Simulation summary

With DFT-PBEsol, we obtain for ScIn4N5 [Cm] a K_0 of 138 GPa.
Calculations on Sr2GeNAs [P2_1/m, No. 11] with DFT-PBEsol yield a K_0 of 52 GPa.
With SevenNet-l3i5 (machine-learned potential), we obtain for Ti4Co5Ag [P4/mmm, No. 123] a K_0 of 154 GPa.
With PET-OMat-S (machine-learned potential), we obtain for CeY3Rh4P4 [C2] a K_0 of 136 GPa.
With DFT-PBEsol, we obtain for TaMoC2 [P2, No. 3] a K_0 of 338 GPa.
Calculations on Ni3CuAl2 [Cmmm, No. 65] with DFT-PBEsol yield a K_0 of 180 GPa.
With DFT-PBEsol, we obtain for NaCoNi2O6 [C2/m, No. 12] a K_0 of 73 GPa.
With MACE-MPA-0 (machine-learned potential), we obtain for CoNiSi [Pnma] a K_0 of 211 GPa.
Calculations on BaSr2Sc2O6 [I4/mmm, No. 139] with rigid-ion Morse (force field) yield a K_0 of 100 GPa.
With MACE-MPA-0 (machine-learned potential), we obtain for Mg5ZnS5Se [R3] a K_0 of 54 GPa.
Calculations on Sc8C4N [R-3m, No. 166] with MACE-MPA-0 (machine-learned potential) yield a K_0 of 109 GPa.
Calculations on TiMoGe2Si2 [F222] with DFT-PBEsol yield a K_0 of 164 GPa.
With PET-OMAD-S (machine-learned potential), we obtain for ordered LaYAl1.5Ga0.5 [P-4m2, No. 115] a K_0 of 58 GPa.
With PET-OMAD-S (machine-learned potential), we obtain for Nb2Te3 [P2_1/m, No. 11] a K_0 of 68 GPa.
With DFT-r2SCAN, we obtain for FePtCo2Mn8 [Pm, No. 6] (remark: doubtful) a K_0 of 113 GPa.
With SevenNet-0 (machine-learned potential), we obtain for ordered Ba0.5Ca1.5AuO2Cl [Pm, No. 6] a K_0 of 54 GPa.